{"formula": "gas-phase dissociative ionization e⁻ + SiCl3(dmp) → SiCl3 + dmp⁺ (rearranged) + 2 e⁻", "case": "dmp: 3-dimethylaminopropyl", "xc": "ωB97M-V//ωB97X-D3(BJ)", "remark": "not checked against measurements", "thermochemical threshold energy at 0 K [eV]": 8.97}
{"formula": "gas-phase dissociative electron attachment e⁻ + Sn(NEtMe)2 → Sn(NEtMe)⁻ + NEtMe", "xc": "r2SCAN-D4//ωB97X-D3(BJ)", "remark": "not checked against measurements", "thermochemical threshold energy at 0 K [eV]": 1.57}